gaseous PtO, 10 Pa in 100 Pa N2
functional: unimolecular rate theory on CCSD(T)//PBE0-D3(BJ)
remark: the same calculation in ωB97M-V missed its lab check on main-group rates; a large T1 diagnostic; the program warned about an electronic state; spin-orbit coupling is treated only roughly; a ground state's spin is unsure
log₁₀ k_uni,tot (s⁻¹), upper bound for one-step decomposition at T = 100 °C: -43.6
log₁₀ k_uni,tot (s⁻¹), upper bound for one-step decomposition at T = 200 °C: -33.0
log₁₀ k_uni,tot (s⁻¹), upper bound for one-step decomposition at T = 300 °C: -26.1
log₁₀ k_uni,tot (s⁻¹), upper bound for one-step decomposition at T = 400 °C: -21.2